Q: What does GGA-PBE give for BeZn2S2Se (space group P3m1)?
A: The ΔH$_f$ is -0.8 eV atom⁻¹.